DFT results

crystal & space group & case & theory & remark & result & expt. \\
\hline
Ti4CuAl5 & P-6m2, #187 & - & MACE-MPA-0 (machine-learned potential) & - & lowest optical phonon at the zone centre (negative if imaginary) 61.02 cm⁻¹ & - \\
CuSc2O & R3m & - & DFT-r2SCAN & - & lowest optical phonon at the zone centre (negative if imaginary) 145.8 cm⁻¹ & - \\
hcp Ru & - & uniaxial [1-100] strain of +2% & DFT-PBEsol & doubtful: the k-mesh, or the interpolation on it, may be too coarse & lowest optical phonon at the zone centre (negative if imaginary) 196.9 cm⁻¹ & - \\
ZrO2 & P42/nmc & +1.5% shear strain between [100] and [001] & r2SCAN+D3(BJ) & - & lowest optical phonon at the zone centre (negative if imaginary) 115.0 cm⁻¹; mean electronic relative permittivity 5.084; long-wavelength refractive index (mean over directions) 2.255 & ZrO2 (tetragonal, P42/nmc): refractive index = 2.05 (film, visible region, approximate); unstrained ZrO2 (tetragonal, P42/nmc): electronic permittivity = 4.9 (orientation average) \\
Si6GeC5 & P31m, #157 & [1-100]–[0001] shear strain: +3% & DFT-HSE06 & - & lowest optical phonon at the zone centre (negative if imaginary) 188.6 cm⁻¹ & - \\
Ag2CaPbBr6 & R3, #146 & - & PET-OMAD-S (machine-learned potential) & - & lowest optical phonon at the zone centre (negative if imaginary) 32.83 cm⁻¹ & - \\
Al4S4TeSe & Cm & -1.5% biaxial strain in the (100) plane & r2SCAN+D3(BJ) & - & lowest optical phonon at the zone centre (negative if imaginary) 43.70 cm⁻¹ & - \\
Ca2PbSe3 & P-3m1, #164 & - & PET-OMAD-S (machine-learned potential) & - & lowest optical phonon at the zone centre (negative if imaginary) 52.12 cm⁻¹; mean lattice thermal conductivity at 300 K 1.786 W/(m K); lattice thermal conductivity across the c axis at 300 K 1.925 W/(m K); lattice thermal conductivity along the c axis at 300 K 1.508 W/(m K); mean lattice thermal conductivity at 300 K with a single isotope of each element 1.805 W/(m K) & - \\